First-principles data

hydrogenated a-SiC containing 42 atom % H (Si40C44H60 supercell), reaction Si-C + H2O → Si-OH + H-C of one molecule with one Si-C bond, at one 1.91 Å bond picked for a low product, with the attacked Si bonded to 1 H and 3 C, and the leaving C to 1 H and 3 Si at angles of 101°, 103° and 131° to the bond, in the product
functional: r2SCAN+rVV10
remark: the glass is a bond-switching model
QTAIM charge of the attacked Si center: 2.87 e
atoms-in-molecules (AIM) net charge of the leaving carbon: -1.44 e
partial charge (Bader) on the molecule's O: -1.46 e
Bader charge on the transferred H atom: 0.02 e

thermal ALD of Ru on Ru(10-15) from Ru(CH2CHCHCH2)(PhEt), then H2O, doses: 10 Pa for 2 s then 100 Pa for 10 s, with 5 s purges, PhEt: ethylbenzene
functional: a mean-field microkinetic model on RPBE//rev-vdW-DF2 (worse than guessing on published processes)
remark: this model missed its lab check; every site acts as a step edge in the model; the precursor already loosens a ligand as it lands; the model has no sink for the precursor's carbon, so any that stays limits growth; unlimited, CVD-like growth from an endless supply of gas
net Ru growth per cycle at 400 °C: 520 atoms/nm²

the reaction CH3CH2CH2CH3* → CH3CH2CH2CH2* + H* on W(110)
functional: harmonic transition-state theory on RPBE//rev-vdW-DF2
remark: the reactant is unbound in this method, so this means little
log10 of the forward rate constant in s⁻¹ at 200 °C: 4.3
log10 of the forward rate constant in s⁻¹ at 300 °C: 5.7
log10 of the forward rate constant in s⁻¹ at 400 °C: 6.7

amorphous SiO2 with 4.1×10¹⁴ OH/cm², reaction O-H* + MoO2Br2 → O-MoO2Br* + HBr, 1.45 nm² supercell
functional: r2SCAN+rVV10
remark: one patch of a glass that a learned potential made; the slab has a lower form
QTAIM charge of the reacting H atom at the transition state: 0.53 e
QTAIM charge of the reacting Mo atom at the transition state: 2.53 e
QTAIM charge of the reacting Br atom at the transition state: -0.61 e

aqueous conversion of [Hf(C3H2O4)(H2O)6]²⁺ (square antiprismatic, singlet, ligand bound by 2 carboxyl O) to [Hf(C3H3O4)(OH)(H2O)5]²⁺ (dodecahedral, singlet, ligand bound by 2 carboxyl O, protonated at carboxyl O), balanced by liquid water; ligand, in any protonation state: malonate
functional: PBE0-D3(BJ)/SMD//B3LYP-D4 with no outer waters
remark: not checked against measurements
change in standard Gibbs free energy at 25 °C: 10.5 kJ/mol

SiMe3Cl adsorbed on hydroxylated α-Al2O3(0001), with 15.3 bridging OH per nm², non-dissociative adsorption, θ = 0.73 nm⁻²
functional: r2SCAN+rVV10
distortion energy of the surface on adsorption: 0.02 eV
adsorbate deformation energy: 0.02 eV
E_int between the deformed adsorbate and surface: -0.58 eV
nonlocal dispersion component of E_ads: -0.30 eV

gas-phase dissociative ionization e⁻ + tBu-amd → (CH3)2CNC(CH3)NC(CH3)3 + CH3⁺ + 2 e⁻, parent molecule: the neutral radical of the N,N'-di-tert-butylacetamidinato ligand
functional: PBE0-D3(BJ)//ωB97X-D3(BJ)
remark: not checked against measurements
Eth (thermochemical, 0 K): 10.78 eV

Ir(111), with a quarter layer of O in fcc hollows (2×2), C atom (bonded to 3 H and N; C-N 1.40 Å; one of 2 alike) of intact adsorbed SiMe2(NMe2)2, coverage 0.98 per nm²
functional: r2SCAN ΔSCF on r2SCAN+rVV10 geometries
remark: not checked against measurements
C 1s XPS chemical shift vs. C bonded to 3 H and N in BDMADMS vapor with the adsorbate-free surface's work function added: -0.55 eV
initial-state part of the C 1s shift (relative to C bonded to 3 H and N in gaseous SiMe2(NMe2)2, after adding the adsorbate-free surface's work function): 2.47 eV
final-state (screening) part of the C 1s shift (relative to C bonded to 3 H and N in gaseous SiMe2(NMe2)2, after adding the adsorbate-free surface's work function): -3.02 eV

surface step SiIOC(CH3)(CHC(CH3)(O))* → SiOC(CH3)(CHC(CH3)(O))* + I* on the Co/Si-terminated CoSi(100) surface
functional: harmonic transition-state theory on r2SCAN+rVV10//rev-vdW-DF2
remark: the same calculation in rev-vdW-DF2 missed its lab check on barriers; close to its periodic image, so may depend on the cell's size; the slab's lower magnetic state isn't used
log10 of the forward rate constant in s⁻¹ at 200 °C: 4.5
log10 of the forward rate constant in s⁻¹ at 300 °C: 5.9
log10 of the forward rate constant in s⁻¹ at 400 °C: 6.9

low-density a-InGaZnO4 (ρ = 4.75 g/cm³), O atom (bonded to 2 Ga and 1 Zn; 2.82 Å from the defect) at interstitial H (charge +1; as a hydroxyl; nearest metals Ga at 2.3 Å, Ga at 2.6 Å, In at 2.7 Å, Ga at 2.9 Å and Ga at 3.1 Å)
functional: DFT-r2SCAN
remark: not checked against measurements; a learned potential made the glass; includes a lasting rearrangement of the glass; without the cell's charged background, about 0.2 eV higher per unit of positive charge; with the core hole its sign may differ
O 1s binding energy shift in the initial-state approximation, relative to the O mean in the pristine film: 0.80 eV
defect-induced initial-state shift in the O 1s binding energy of the same atom: 0.25 eV

Rh(211) with adsorbed cyclo-C(CH2)CHCHCHCH
functional: detailed balance with unit sticking on rev-vdW-DF2
remark: this method missed its lab check on binding energies
log10 of the thermal desorption rate constant k_des in s⁻¹ at 200 °C: -20.9
log10 of the thermal desorption rate constant k_des in s⁻¹ at 300 °C: -14.1
log10 of the thermal desorption rate constant k_des in s⁻¹ at 400 °C: -9.3

an isolated pair of neutral Cl and Y atoms, lowest electronic state found
functional: scalar-relativistic r2SCAN
ε_HOMO(R = 1.1 Å): -3.36 eV
ε_HOMO(R = 1.2 Å): -3.05 eV
ε_HOMO(R = 1.3 Å): -2.87 eV
ε_HOMO(R = 1.4 Å): -3.57 eV
ε_HOMO(R = 1.5 Å): -3.56 eV
ε_HOMO(R = 1.6 Å): -3.57 eV